When Al substituting for Co in Ti2CoIn (P-1) (1 in 6) is calculated with r2SCAN+rVV10 (remark: doubtful: the average over energy may be far from the value at the Fermi level itself, and can even change the other way), the DOS within ~0.4 eV of EF is 0.766 states/eV per atom.
When the V(O)⁰ defect (site 3 of 4) in Mn₃TeO₈ (P2, No. 3) (supercell of 24 atoms) is calculated with r2SCAN meta-GGA, the DOS within ~0.4 eV of EF is 0.199 states/eV per atom, the spin polarisation near the Fermi level is 99.59 %, the net spin magnetization integrated over the cell is 22 μB and the maximum spin magnetic moment on a single atom is 3.547 μB.
We ran HISS on vanadium at the niobium position (site 1 of 2) in niobium(IV) carbide (NbC) (P6₃/mmc, No. 194) (1 out of 24) and found that its DOS within ~0.4 eV of EF is 0.315 states/eV per atom.
We ran v2-sregTM on Mg9In4 (I4/m) and found that its DOS within ~0.4 eV of EF is 0.386 states/eV per atom.
We ran DFT (PBEsol) on the V(Sc)⁰ defect (9-fold site) in Ga₃IrSc₃ (C2/m, No. 12) (supercell of 42 atoms) and found that its DOS within ~0.4 eV of EF is 0.703 states/eV per atom.
When Zn₂NbMg (P4/mmm, No. 123) is calculated with optPBE-vdW, the DOS within ~0.4 eV of EF is 0.363 states/eV per atom.
We ran vdW-DF-cx on Zr substituting for Ti in TiAl2 (Cmmm) (1 in 12) and found that its DOS within ~0.4 eV of EF is 0.479 states/eV per atom.
We ran OFR2 on Cd substituting for In (site 3 of 3) in In3N2P (Cmc21) (1 in 12) and found that its DOS within ~0.4 eV of EF is 0.132 states/eV per atom.
When the Si(In) defect in InSr₃O (Pm3̄m, No. 221) (1 out of 7) is calculated with HSE06 hybrid DFT (remark: doubtful: the average over energy may be far from the value at the Fermi level itself, and can even change the other way), the DOS within ~0.4 eV of EF is 0.497 states/eV per atom.
When Au₄La₃Sr (P4/mmm, No. 123) is calculated with AM05, the DOS within ~0.4 eV of EF is 0.810 states/eV per atom.
We ran r2SCAN meta-GGA on U₄B₃C₅ (Pmm2, No. 25) and found that its DOS within ~0.4 eV of EF is 1.115 states/eV per atom.
We ran HSEsol on the Caᵢ⁰ defect in Mg₂Ca₆N (Fm3̄m, No. 225) (supercell of 36 atoms) and found that its DOS within ~0.4 eV of EF is 0.614 states/eV per atom.
We ran r2SCAN-L on SnPd₄Ca₂Si₃ (P4̄m2, No. 115) and found that its DOS within ~0.4 eV of EF is 0.470 states/eV per atom.
When the In(Ag)⁰ defect (site 2 of 2) in InAg₂Sr₅ (Fmmm, No. 69) (supercell of 32 atoms) is calculated with HSE06 hybrid DFT (remark: doubtful: a label or description may not fit the structure that was computed), the DOS within ~0.4 eV of EF is 0.639 states/eV per atom.
When Ca6CuPd2Au3 (Cmmm) is calculated with HSEsol, the DOS within ~0.4 eV of EF is 0.423 states/eV per atom and the mixing enthalpy with respect to P4/mmm Ca₂PdAu and P4/mmm Ca₂CuAu is -5.787 meV/atom.
When the Sc(Hf)⁰ defect in ZrHf₂Sc₃N₆ (C2/m, No. 12) (supercell of 36 atoms) is calculated with DFT-LDA, the DOS within ~0.4 eV of EF is 0.218 states/eV per atom.
We ran BLYP on Ga₃In₅Te₈ (I4/mmm, No. 139) and found that its DOS within ~0.4 eV of EF is 0.419 states/eV per atom.
We ran PBEsol+D3(BJ) on the Se(Te)⁰ defect in In₂TeSe (R3̄m, No. 166) (supercell of 28 atoms) and found that its DOS within ~0.4 eV of EF is 0.486 states/eV per atom.
We ran DFT (PBEsol) on the Pb(Si) defect (site 2 of 2) in Mn₄ZrCaSi₄ (P4/mmm, No. 123) (1 out of 16) and found that its DOS within ~0.4 eV of EF is 0.609 states/eV per atom, its net spin magnetization integrated over the cell is 29.88 μB and its maximum spin magnetic moment on a single atom is 1.964 μB.
We ran r2SCAN meta-GGA on FeNi5B6 (Amm2) and found that its DOS within ~0.4 eV of EF is 0.304 states/eV per atom, its spin polarisation near the Fermi level is -4.88 % and its maximum spin magnetic moment on a single atom is 1.594 μB.
We ran r2SCAN meta-GGA on the V(Ti)⁰ defect (site 3 of 4) in Ti₈CN₃ (P4̄m2, No. 115) (supercell of 24 atoms) and found that its DOS within ~0.4 eV of EF is 0.617 states/eV per atom.
We ran r2SCAN+SOC on a neutral Ag vacancy in AgAl2Te4 (P-42m) (28-atom cell) and found that its DOS within ~0.4 eV of EF is 0.196 states/eV per atom.
When V₂WO₅N (Cm, No. 8) (middle dopant pair) is calculated with HSEsol, the DOS within ~0.4 eV of EF is 0.002 states/eV per atom, the net spin magnetization integrated over the cell is 6 μB and the maximum spin magnetic moment on a single atom is 1.626 μB.
We ran HSE06 hybrid DFT on the Ge(C) defect (4-fold site) in Al₂Zr₂Si₂C₅ (R3̄m, No. 166) (1 out of 15) and found that its DOS within ~0.4 eV of EF is 0.121 states/eV per atom.
We ran r2SCAN meta-GGA on the V(Cu)⁰ defect (14-fold site) in Al₂ZnCu₃ (Imma, No. 74) (supercell of 24 atoms) and found that its DOS within ~0.4 eV of EF is 0.180 states/eV per atom.
When Re₆Ta₆S₂₃Cl (P1, No. 1) is calculated with rVV10, the DOS within ~0.4 eV of EF is 0.291 states/eV per atom.
When the Zr(V) defect in V₂CS (P6₃/mmc, No. 194) (1 out of 16) is calculated with r2SCAN meta-GGA, the DOS within ~0.4 eV of EF is 0.651 states/eV per atom.
When the Co(Ni) defect in NiIrBaSi₂ (I4̄m2, No. 119) (1 out of 5) is calculated with DFT (PBEsol), the DOS within ~0.4 eV of EF is 0.536 states/eV per atom.
When the Cr(V) defect in ZnIr₉V₂ (P4/mmm, No. 123) (1 out of 8) is calculated with r2SCAN meta-GGA, the DOS within ~0.4 eV of EF is 0.740 states/eV per atom.
When the V(Ga)⁰ defect in SnGa₂La₂ (P4/mbm, No. 127) (supercell of 30 atoms) is calculated with DFT (PBEsol), the DOS within ~0.4 eV of EF is 0.666 states/eV per atom.
We ran DFT (PBEsol) on Cu₁₂PtCo (R3̄, No. 148) (remark: not the ground state) and found that its DOS within ~0.4 eV of EF is 0.511 states/eV per atom, its spin polarisation near the Fermi level is -33.22 %, its maximum spin magnetic moment on a single atom is 1.220 μB and its mixing enthalpy with respect to R3̄ PtCu₆ and R3̄ CoCu₆ is 2.958 meV/atom.
We ran r2SCAN meta-GGA on Ni8CuAg5 (Amm2) and found that its DOS within ~0.4 eV of EF is 0.838 states/eV per atom, its spin polarisation near the Fermi level is -66.27 %, its maximum spin magnetic moment on a single atom is 0.747 μB and its mixing enthalpy with respect to I4/mmm Ni₄Cu₃ and I4/mmm Ni₄Ag₃ is 25.57 meV/atom.